Computed values

PBEsol predicts that Ti₂₅Mo₅N₂₉ (space group P4/m) has a density of 6.19 g/cm³, an energy above competing phases of 32 meV/atom and a states at Fermi level of 0.42 per eV per atom.
r2SCAN predicts that NaGa2Hf2N5 (space group P3m1) has a density of 8.06 g/cm³ and a cohesive energy of 5.57 eV/atom.
r2SCAN+U predicts that Ni19FeO20 (space group C2/m) has a density of 6.73 g/cm³.
r2SCAN+rVV10 gives Y₂Ni₂Si₂I (space group I4/mmm) a density of 5.39 g/cm³, an energy above competing phases of 206 meV/atom, a cohesive energy of 5.06 eV/atom and a states at Fermi level of 0.38 per eV per atom.
r2SCAN predicts that MoZn₄In₈Sn₃P₁₆ (space group P4̄m2) has a density of 4.62 g/cm³, an energy above competing phases of 73 meV/atom and a cohesive energy of 3.24 eV/atom.
r2SCAN+rVV10 predicts that Pb₂Hf₂Ge₁₁O₃₀ (space group P3̄1m) has a density of 7.43 g/cm³, an energy above competing phases of 40 meV/atom and a cohesive energy of 5.34 eV/atom.
r2SCAN+rVV10 gives ScSbSe₃ (space group Fddd) a density of 5.09 g/cm³, an energy above competing phases of 45 meV/atom and a cohesive energy of 4.11 eV/atom.
r2SCAN predicts that Ir₅HgSn₆ (space group P3̄m1) has a density of 12.66 g/cm³, an energy above competing phases of 70 meV/atom, a cohesive energy of 4.81 eV/atom and a states at Fermi level of 0.42 per eV per atom.
r2SCAN predicts that 2H-NaTaS₂ has a density of 6.30 g/cm³, an energy above competing phases of -35 meV/atom and a cohesive energy of 5.11 eV/atom.
r2SCAN+rVV10 gives K2MgGeS4 (space group Fddd) a density of 2.37 g/cm³, an energy above competing phases of 33 meV/atom and a cohesive energy of 3.73 eV/atom.
r2SCAN predicts that Pt₃IrS₄ (space group Cmmm) has a density of 10.16 g/cm³, an energy above competing phases of 111 meV/atom, a cohesive energy of 4.90 eV/atom and a states at Fermi level of 0.11 per eV per atom.
r2SCAN+rVV10 gives BiIn₂O₃F₃ (space group P2/c) a density of 7.34 g/cm³, an energy above competing phases of 41 meV/atom and a cohesive energy of 4.33 eV/atom.
r2SCAN gives GeIr₂O₆ (space group P4̄2₁m) a density of 10.00 g/cm³, an energy above competing phases of 11 meV/atom, a cohesive energy of 5.14 eV/atom and a states at Fermi level of 0.28 per eV per atom.
r2SCAN gives La3ThRu6Os2 (space group R-3m) a density of 11.93 g/cm³, an energy above competing phases of 35 meV/atom, a cohesive energy of 6.16 eV/atom and a states at Fermi level of 0.73 per eV per atom.
r2SCAN gives WSi₂O₇ (space group Pmma) a density of 3.75 g/cm³, an energy above competing phases of 45 meV/atom and a cohesive energy of 6.41 eV/atom.
r2SCAN predicts that MgNiPt₄Zn₄ (space group P1̄) has a density of 13.39 g/cm³, an energy above competing phases of 20 meV/atom, a cohesive energy of 4.10 eV/atom and a states at Fermi level of 0.24 per eV per atom.
r2SCAN predicts that Tc6Ni3Pd5 (space group P-6) has a density of 11.27 g/cm³, an energy above competing phases of 48 meV/atom, a cohesive energy of 5.18 eV/atom and a states at Fermi level of 0.61 per eV per atom.
r2SCAN gives VCoP (space group P6̄2m) a density of 6.87 g/cm³, an energy above competing phases of 38 meV/atom, a cohesive energy of 5.06 eV/atom and a states at Fermi level of 0.13 per eV per atom.
r2SCAN+rVV10 predicts that ordered CuIn₀.₅Ga₀.₅S₂ (space group I4̄) has a density of 4.65 g/cm³, an energy above competing phases of 4 meV/atom and a cohesive energy of 3.95 eV/atom.
r2SCAN gives Rb₆Cu₃MnTa₂Se₄S₈ (space group Fddd) a density of 4.03 g/cm³, an energy above competing phases of 38 meV/atom and a cohesive energy of 4.00 eV/atom.
r2SCAN gives CuAl₂VN₄ (space group I4̄2m) a density of 4.37 g/cm³, an energy above competing phases of 136 meV/atom and a cohesive energy of 5.38 eV/atom.
r2SCAN+rVV10 predicts that CsPa₃O₈ (space group Cmcm) has a density of 6.46 g/cm³, an energy above competing phases of 201 meV/atom and a cohesive energy of 7.15 eV/atom.
r2SCAN gives Ti₂FeAl₃ (space group R3̄m) a density of 4.27 g/cm³, an energy above competing phases of 45 meV/atom, a cohesive energy of 4.51 eV/atom and a states at Fermi level of 0.76 per eV per atom.
r2SCAN+rVV10 gives Er₂ScAs₃ (space group Immm) a density of 7.46 g/cm³, an energy above competing phases of 15 meV/atom and a states at Fermi level of 0.09 per eV per atom.
r2SCAN gives ZrPtSi (space group Pnma) a density of 10.64 g/cm³, an energy above competing phases of -119 meV/atom, a cohesive energy of 6.58 eV/atom and a states at Fermi level of 0.09 per eV per atom.
r2SCAN+rVV10 gives Ta₂Se (space group P4/ncc) a density of 12.45 g/cm³, an energy above competing phases of 14 meV/atom, a cohesive energy of 6.98 eV/atom and a states at Fermi level of 0.73 per eV per atom.
r2SCAN predicts that tetradymite-type Sb₂Te₂Se has a density of 5.93 g/cm³, an energy above competing phases of -10 meV/atom and a cohesive energy of 2.62 eV/atom.
LAK predicts that Be11Al2Si11P24 (space group C2) has a density of 2.42 g/cm³ and an energy above competing phases of 12 meV/atom.
r2SCAN predicts that SmScAl (space group I4/mmm) has a density of 4.66 g/cm³, an energy above competing phases of 51 meV/atom and a states at Fermi level of 0.93 per eV per atom.
PBEsol gives KFeO₂ (space group P2₁3) a density of 3.24 g/cm³ and an energy above competing phases of 24 meV/atom.
r2SCAN+rVV10 gives InW₃Re₃S₈ (space group R3) a density of 8.75 g/cm³, an energy above competing phases of 113 meV/atom and a cohesive energy of 5.70 eV/atom.
r2SCAN predicts that Zr₂TaC₂N (space group P3̄m1) has a density of 9.24 g/cm³, an energy above competing phases of -17 meV/atom, a cohesive energy of 7.83 eV/atom and a states at Fermi level of 0.27 per eV per atom.